First-principles data

We ran rev-vdW-DF2 on the band of the O-H stretch of OH bonded to Si (one mode per cell) at the reacting site after the step Ta-O-H* + HfCl4 → Ta-O-HfCl3* + HCl (earlier: TaCl5 binds at O-H and loses Cl as HCl, then H2O replaces the grafted group's Cl with OH, releasing HCl (four times)) on α-cristobalite SiO2(101) with a single-silanol density of 4.9 nm⁻² (computational cell 1.6 nm² in area) (remark: the product may have lower forms) and found that its mean length of the bonds involved in the stretch is 0.974 Å.